Within PBE+D3, monoclinic As4P3Cl3 (#7) (+2.25% biaxial strain in the (001) plane, other dimensions held) is found to have an electron effective mass of 0.51 m_e.
Within PBEsol, cubic RuNiAl2 (#225) is found to have a density of states within about 0.2 eV of the Fermi energy of 0.395 states/eV per atom and a mean magnitude of the group velocity on the Fermi surface of 4.547 10⁵ m/s.
Within r2SCAN, Au2Pb (Fd-3m) (+1.2% biaxial strain in the (110) plane) (remark: without LO-TO splitting) is found to have a highest-frequency Γ mode without LO–TO splitting of 170 cm^-1.
Within PET-OMat-S (machine-learned potential), trigonal HgCdS2 (#156) (on the lattice of HgZnS2) is found to have a modulus of rigidity (Hill average) of 9.19 GPa, a Hill Young's modulus E_H of 26.65 GPa, a stiffness matrix element C11 of 95.94 GPa, a stiffness matrix element C12 of 80.63 GPa, a stiffness matrix element C13 of 81.55 GPa and a stiffness matrix element C33 of 124.7 GPa.
Within optB88-vdW, hexagonal InGaS2 (#187) is found to have an enthalpy of formation of -0.78 eV atom⁻¹.
Within GW (G0W0@PBE), antifluorite potassium oxide (+1.6% uniaxial strain along [111]) is found to have a computed direct band gap of 3.745 eV.
An atomically thin sheet of potassium iodide (KI) was studied in PBEsol, where its electron affinity equals 1.69 eV.
Within AM05, HfSiO4 (P-6m2) is found to have a computed electronic band gap of 4.98 eV. Experiment gives HfSiO4 (amorphous) a band gap of 6.0 eV.